First-principles data

At the PBE level, HfZrW2N4 [P-3m1] (1 + 1 superlattice) shows an energy of formation of -0.77 eV per atom. According to PBEsol, trigonal Hf<sub>2</sub>S<sub>2</sub>TeSe [P3m1] has a calculated band gap of 0.00 eV.